With HSE06 on r2SCAN+rVV10 geometries, we obtain for an antiparallel bilayer of GaSe-type AlS in AbbA BaaB stacking (sites lettered from the bottom, anions in capitals) (remark: not checked against measurements) a valence band maximum relative to the vacuum above (at 0.27 of the way from Γ to K) of -6.568 eV, a share of the valence band maximum on layer 1 from the bottom of 50 %, a share of the valence band maximum on layer 2 from the bottom of 50 %, a conduction band minimum relative to the vacuum above (at M) of -4.042 eV, a share of the conduction band minimum on layer 1 from the bottom of 50 % and a share of the conduction band minimum on layer 2 from the bottom of 50 %.